DFT results

MeSH adsorbed on α-cristobalite SiO2(101) with 2.4 OSiMe3 and 2.4 OH per nm² (0.61 intact molecules per nm²) was studied in r2SCAN+rVV10 (remark: distant slab atoms move, so it may depend on the cell's size; one of several forms of this termination), where its adsorbate net charge from Bader analysis equals 0.05 e and its ΔE_vac on adsorption equals -0.14 eV.

Within r2SCAN+rVV10, TaF₅ on Ru(0001) bearing a (2×2) quarter layer of O at hcp sites (0.99 intact molecules per nm²) is found to have an adsorbate net charge from Bader analysis of -0.14 e and a ΔΦ of 0.61 eV.

CH₃CH adsorbed on the Mo (321) facet was studied in rev-vdW-DF2, where its q_ads (Bader) equals -0.77 e, its ΔΦ upon adsorption (1 adsorbate per 1.11 nm²) equals -0.28 eV and its upper end of the adsorbate's harmonic vibrational spectrum equals 2986 cm^-1.

Within rev-vdW-DF2, CHC(CF₃)O adsorbed on the Ir (111) facet is found to have a q_ads (Bader) of -0.46 e, a ΔΦ upon adsorption (1 adsorbate per 1.03 nm²) of 0.03 eV and an upper end of the adsorbate's harmonic vibrational spectrum of 2991 cm^-1.

Within rev-vdW-DF2, CHCCCH₂CHC adsorbed on the Rh (211) facet is found to have a q_ads (Bader) of -0.78 e, a ΔΦ upon adsorption (1 adsorbate per 1.07 nm²) of -0.58 eV and an upper end of the adsorbate's harmonic vibrational spectrum of 3047 cm^-1.

Within r2SCAN+rVV10, H2O adsorbed on TiN(111), with a full layer of O in the places of the next N (coverage 1.08 per nm², intact) (remark: an idealized termination) is found to have an adsorbate net charge from Bader analysis of 0.08 e and a ΔΦ of -0.92 eV.